Computed values

Formula & Space group & experiment & Method & Remark & Result \\
\hline
ScPS2 & Cm & - & PBEsol & doubtful & average electronic part of the relative permittivity 8.189; mean long-wavelength refractive index 2.862 \\
CV2 & P-31m & - & r2SCAN & - & electronic density of states near the Fermi level (within about 0.2 eV) 0.483 states/eV per atom \\
Ag2NiZn3 & P4/mmm & - & PBEsol & - & theoretical E_gap 0.00 eV \\
beta-BMo & Cmcm & band gap 0 eV (β, metallic, no gap) & OFR2 & - & theoretical E_gap 0.00 eV \\